Calculated properties

crystal & space group & method & median optical transition energy E_med [eV] \\
\hline
Sc3InCr2O12 & Amm2 & HSE06 hybrid DFT & 7.241 \\
Mg4S3Te & P-4m2 & HLE16 & 7.470 \\
CaHF & F-43m & r2SCAN+rVV10 & 9.210 \\
BaSnF₆ & R3̄m & HSE06 hybrid DFT & 16.40 \\